First-principles data

According to rVV10, the point defect F_O (next to 2 Mg) in MgSn4GeO6 [Pmm2] (site fraction 1/12) has a ΔE_sub of -0.8 eV.
At the PET-MAD-S 1.6 (machine-learned potential) level, NbW6 [Fmmm] shows a V/N of 16 Å3/atom.
According to AM05, the Cd3SeTe2(100) surface [I-4m2] (film 9.0 angstroms in thickness) has an electron affinity (EA) of 3.7 eV.
At the HSE06@PBE level, the (11-20) surface of BaTlSiH [P3m1] (11.3 Å film) shows a valence band maximum below the vacuum level of 4.0 eV.
At the PBE+D3(BJ) level, P substituting for S (site 3 of 3) in W2S3Se [P3m1] (1 in 12) shows a ΔE_sub of 1.7 eV.
According to vdW-DF, rhombohedral GeTe has a calculated energy gap of 0.5 eV. In the lab, it shows an optical gap of 0.8 eV (crystalline, approximate absorption edge, probably Burstein-shifted above the true gap).
According to DFT-LDA, the Cd2ZnSTe2(11-20) surface [P3m1] (film 8.6 angstroms in thickness) has a calculated minimum direct energy gap of 1.363 eV.
At the GGA-PBE level, the MnFeNi2(110) surface [Pmmm] (film 4.2 angstroms in thickness) shows an average distance from each atom to its closest neighbor of 2.384 Å, a film thickness (nucleus to nucleus) of 2.463 Å and a shortest interatomic distance d_min of 2.348 Å.
According to MS2, NiAs-type PtSn [P63/mmc] has a density of states N(E) averaged over approximately E_F ± 0.4 eV of 0.389 states/eV per atom.
According to rev-vdW-DF2, a sheet of alpha-SnO [P4/nmm] (2 layers) has a valence band maximum below the vacuum level of 4.8 eV. Experimentally, SnO (P4/nmm) has an ionisation energy of 4.65 eV (film, p-type, measured in air, photoelectron spectroscopy in air).
At the DFT-LDA level, the MgZnSe2(11-20) surface [P3m1] (film 8.2 angstroms in thickness) (remark: doubtful: it includes the strain energy of another functional's geometry) shows a specific surface energy of 0.5 J m⁻².
At the LAK level, the point defect As_S (3-fold site) in a sheet of Bi4S3Te3 (site fraction 1/6) (remark: doubtful: the moment doesn't fit the electron count, so bands are partly filled on this k-mesh) shows a calculated maximum bandgap in the neighbourhood of the Fermi energy of 0.953 eV and a calculated E_LUMO − E_HOMO of 0.000 eV.
At the optB88-vdW level, the HfO2(010) surface [P21212] (film 10.3 angstroms in thickness) shows a valence band maximum below the vacuum level of 4.2 eV.
According to PET-OMAD-S (machine-learned potential), the LaB6(111) surface [Pm-3m] (film 11.9 angstroms in thickness) has a specific surface energy of 1.5 J m⁻².
According to r²SCAN, RuNiGe4 [R-3m] has a density of states N(E) averaged over approximately E_F ± 0.2 eV of 0.431 states/eV per atom.
At the GGA-PBE level, the point defect Pt_Ag in AgCuIn4 [I422] (site fraction 1/4) shows a density of states N(E) averaged over approximately E_F ± 0.4 eV of 0.364 states/eV per atom.
According to PBEsol+D3(BJ), the point defect S_Cl in beta-MgCl2 (+1% (0001) epitaxial strain, dopant fraction 1/36) has a calculated maximum bandgap in the neighbourhood of the Fermi energy of 4.069 eV and a calculated E_LUMO − E_HOMO of 0.613 eV. Experiment gives undoped MgCl2 (R-3m) a band gap of 9.2 eV.
At the RPBE level, the point defect Si_C in a sheet of C (3.12% Si doping) (remark: doubtful) shows a valence band maximum below the vacuum level of 4.4 eV.
At the GGA-PBE level, RuIrNiCu [Pmm2] shows a formation energy from the elements of 0.1 eV/atom.
According to rev-vdW-DF2, a sheet of SnPtS2Se2 [Pm] (1 layer) (remark: doubtful) has an electron affinity (EA) of 4.6 eV.
According to DFT-LDA, the point defect C_N (next to 4 Al) in InAlN2 [P3m1] (25% C doping) (remark: doubtful) has a net μ_spin per cell of 0.173 μ_B and a largest single-site spin moment (m_max) of 0.146 μ_B.
According to PBE0@PBE, the MgHf2O5(001) surface [Cmcm] (film 15.7 angstroms in thickness) has a calculated energy gap of 5.9 eV.
According to DFT-LDA, LaY5Nb2O14 [C2/m] has a V/N of 13 Å3/atom.
At the r²SCAN level, the Sc4AlInN6(010) surface [C2/m] (film 14.0 angstroms in thickness) shows a calculated energy gap of 0.9 eV.
According to GGA-PBEsol, Nb substituting for Sc in SrScB4C4 [P4/m] (1 in 4) has a density of states N(E) averaged over approximately E_F ± 0.4 eV of 0.107 states/eV per atom.
According to HSE06@PBE, the α-Al2O3(0001) surface (film 6.5 angstroms in thickness) has a calculated minimum direct energy gap of 6.871 eV. In experiments on bulk Al2O3 (corundum, R-3c), the band gap is 9.1 eV (300 K, normal-incidence specular reflectance).
At the DFT-LDA level, Zr2Pt3S3Se7 [P3m1] shows a density of states N(E) averaged over approximately E_F ± 0.4 eV of 0.162 states/eV per atom.
According to GGA-PBE, the (110) surface of IrNi2Cu [Pmmm] (8.5 Å film) has a specific surface energy of 1.9 J m⁻².
According to DFT-LDA, the orthorhombic InS(010) surface [Pnnm] (film 5.3 angstroms in thickness) has a WF of 4.7 eV.
At the GGA-PBEsol level, the point defect O_N in Zr2N [P42/mnm] (site fraction 1/8) shows a density of states N(E) averaged over approximately E_F ± 0.4 eV of 0.502 states/eV per atom.
At the r²SCAN level, the wolframite-type ScNbO4(001) surface [P2/c] (film 7.6 angstroms in thickness) shows a specific surface energy of 1.5 J m⁻².
At the GGA-PBEsol level, the MgO(001) surface [Fm-3m] (film 6.2 angstroms in thickness) shows a calculated energy gap of 3.8 eV. When bulk MgO (rock-salt, Fm-3m) is measured, the band gap is 7.8 eV (approximate).